Calculated properties

Crystal & Symmetry & Case & Theory & Remark & Result \\
\hline
Ti2C & P-3m1 & (0001) surface & r2SCAN & - & E_vac − EF 4.72 eV \\
Rb2Si3O7 & R-3m, No. 166 & - & r2SCAN & - & E_f -2.71 eV per atom \\
La3Bi5O8I8 & P4mm & - & r²SCAN+rVV10 & - & shear modulus μ 21 GPa; Young's modulus E 53 GPa \\
Lu6FeV5O24 & I-4m2, No. 119 & - & r²SCAN+U & the magnetic order is undecided & max. atomic moment 2.35 Bohr magnetons; magnetisation μ0M 0.08 T; magnetic energy difference ΔE = E_other − EFM (lowest-energy other order) 0.0 meV per magnetic atom \\